Computed values

transition-state theory on HSE06-D3(BJ) on r2SCAN+rVV10 geometries predicts that one Si atom on free-standing monovacancy (V_C) graphene (remark: not checked against measurements; only between two bound sites, not for getting free; rough, by a factor of ten or more; no tunnelling) has a log10 of the rate of crossing the barrier through the sheet in s⁻¹ (from where it lands, 25 °C) of 2.8 and a log10 of the rate of crossing the barrier through the sheet in s⁻¹ (from where it lands, 400 °C) of 8.4. transition-state theory on RPBE-D3(0) on r2SCAN+rVV10 geometries gives one He atom on free-standing graphene with a six-atom hole (one ring) (remark: not checked against measurements; rough, by a factor of ten or more; no tunnelling) a log10 of the rate of crossing the barrier through the sheet in s⁻¹ (per opening, from the gas at 1 bar, 25 °C) of 5.5 and a log10 of the rate of crossing the barrier through the sheet in s⁻¹ (per opening, from the gas at 1 bar, 400 °C) of 6.8. transition-state theory on rev-vdW-DF2 on r2SCAN+rVV10 geometries predicts that a single Ne atom interacting with a perfect free-standing monolayer of 1H-WS$_{2}$ (remark: not checked against measurements; rough, by a factor of ten or more; no tunnelling) has a log10 of the rate of crossing the barrier through the sheet in s⁻¹ (per opening, from the gas at 1 bar, 25 °C) of -144.3 and a log10 of the rate of crossing the barrier through the sheet in s⁻¹ (per opening, from the gas at 1 bar, 400 °C) of -60.6. transition-state theory on r2SCAN+rVV10 gives one Si atom on free-standing monolayer h-BN with a single N vacancy (the relaxed defect's two sides differ, and one is called the upper) (remark: not checked against measurements; only between two bound sites, not for getting free; leaving the opening costs more; rough, by a factor of ten or more; no tunnelling) a log10 of the rate of crossing the barrier through the sheet in s⁻¹ (from where it lands from above, 25 °C) of -34.5, a log10 of the prefactor for crossing the barrier through the sheet in s⁻¹ (from where it lands from above, 25 °C) of 12.5, a log10 of the rate of crossing the barrier through the sheet in s⁻¹ (from where it lands from above, 400 °C) of -8.2 and a log10 of the prefactor for crossing the barrier through the sheet in s⁻¹ (from where it lands from above, 400 °C) of 12.6.